Simulation summary

With PBE+D3(BJ), we obtain for an isolated sheet of Sb2 Se2 Te1 in No. 160 (1 layer) (remark: doubtful) an ionisation energy of 5.42 eV.
With PBE, we obtain for Zn4Se3S in P-43m a volume per atom of 22.7 Å^3/atom.